Computed values

KTlO [C2/m] was studied in DFT-PBEsol, where its shortest Tl–X distance (X in the first shell) equals 2.347 Å and its maximum distance from Tl to its first-shell neighbors equals 2.423 Å.